Calculated properties

HfH2(101) (I4/mmm)/InSb(100) (F-43m) by r2SCAN+rVV10 → shortest film–substrate distance 2.53 Å, interfacial dipole energy -0.545 eV
In0.375Ga0.625N/In0.3125Al0.125Ga0.5625N on In0.375Ga0.625N(10−10) by HSE06 with spin–orbit coupling (remark: this method failed a lab check: barrier for holes) → valence band offset of In0.375Ga0.625N with respect to In0.3125Al0.125Ga0.5625N -0.0311 eV
Si(100) (Fd-3m)/AlNbO4(20-1) (C2/m) by r2SCAN+rVV10 → ideal work of separation (W_sep) 1.19 J m-2, shortest film–substrate distance 1.74 Å, interfacial dipole energy 1.04 eV
nickel disilicide in #225 by r2SCAN meta-GGA → net spin moment 0.00 Bohr magnetons per atom
tellurium(VI) oxide in #182 by derived from HSE06 and from an estimate of the branch point (r2SCAN+rVV10) → shifted branch-point energy relative to the conduction band minimum 1.460 eV
CaF2(111) (Fm-3m)/Cs2S3(110) (Cmc2_1) by r2SCAN+rVV10 → ideal work of separation (W_sep) 0.275 J m-2, shortest film–substrate distance 2.82 Å, interfacial dipole energy 0.367 eV
Fm-3m NaBr(100) on Pm-3m KMgH3(110) by r2SCAN+rVV10 → ideal work of separation (W_sep) 0.440 J m-2, shortest film–substrate distance 2.09 Å, interfacial dipole energy -0.821 eV
HfNbS in #62 by r2SCAN meta-GGA → bulk modulus 171 GPa
Ir(001) coating on HfSiO4(101) by r2SCAN+rVV10 with HSE06 band edges → electron injection barrier 3.88 eV
a-ZrO2 with an Ir overlayer by r2SCAN with HSE06 band edges (remark: a learned potential made the glass; doubtful) → hole injection barrier 3.11 eV
P-3m1 Nd2O2Se(0001) on R-3c Al2O3(0001) by r2SCAN+rVV10 → ideal work of separation (W_sep) 1.84 J m-2, shortest film–substrate distance 1.79 Å, interfacial dipole energy -0.991 eV
Ag(111) on TiO2(101) (rutile structure) by r2SCAN+rVV10 (remark: this method failed a lab check: a work of adhesion's change between two substrates) → separation work 0.750 J m-2, adhesion work (no more than twice the surface energy of the metal) 0.753 J m-2, angle of contact 113 deg
film of Pb on CdSe(0001) by r2SCAN meta-GGA → interfacial energy σ 0.121 J m-2
Pd(111) (Fm-3m)/Ga2O3(0001) (R-3c) by r2SCAN+rVV10 → shortest film–substrate distance 2.38 Å, interfacial dipole energy 0.0501 eV
InxAl1−xP (x = 0.5)/InxAl1−xP (x = 0.3125), strained to In0.25Ga0.75As (001) by HSE06 with spin–orbit coupling → conduction band offset of In0.3125Al0.6875P with respect to In0.5Al0.5P -0.135 eV, valence band offset of In0.5Al0.5P with respect to In0.3125Al0.6875P -0.0188 eV, calculated Eg(In0.5Al0.5P) 2.03 eV, calculated Eg(In0.3125Al0.6875P) 1.88 eV
Nb3Si2(110) (P4/mbm)/BaSe(100) (Fm-3m) by r2SCAN+rVV10 (remark: this method failed a lab check: work of separation) → ideal work of separation (W_sep) 1.20 J m-2